DFT results

Ni₆PtCoSi₄ (Pm, #6); DFT (PBE); enthalpy of formation: -0.54 eV atom⁻¹
PbGaCr₆ (Pm3̄, #200); DFT (PBE); enthalpy of formation: 0.31 eV atom⁻¹
Mg2CdSnSe4 (Pmm2); rev-vdW-DF2; enthalpy of formation: -0.53 eV atom⁻¹
ordered Cd₀.₂₅Hg₀.₂₅Zn₀.₅S (P3m1, #156), (101̄0)-plane biaxial strain: +2%; HSE06@PBE; theoretical min. direct gap: 1.617 eV
V₂Ta₅C₆Si (R3m, #160), (0001)-plane biaxial strain: +2%; DFT (PBEsol); density of states N(E) averaged over approximately E_F ± 0.4 eV: 0.474 states/eV per atom; energy difference ΔE with respect to the unstrained lattice: 14.16 meV/atom; average in-plane normal stress (+ tensile, − compressive): 9.887 GPa
ordered Hg₀.₂₅Zn₀.₇₅Se₀.₅Te₀.₅ (Pmm2, #25), +1.5% [100] uniaxial strain; PBEsol+D3(BJ); electron effective mass: 0.04 mₑ
In3P2As (P3m1), -1.5% biaxial strain in the (0001) plane; PET-OMat-S+D3(BJ) (machine-learned potential); energy difference ΔE with respect to the unstrained lattice: 4.936 meV/atom; average in-plane normal stress (+ tensile, − compressive): -1.988 GPa
Zn₄NiMn₃ (Cmmm, #65); SevenNet-l3i5 (machine-learned potential); cell volume per atom: 13.2 Å^3/atom